Simulation summary

r2SCAN+rVV10 gives CdCl2-type cobalt chloride a net magnetic moment μ of 1.0 Bohr magnetons per atom. DFT-PBE gives the (001) surface of bcc Fe in Im-3m (7.2 Å film) a net magnetic moment μ of 2.6 Bohr magnetons per atom.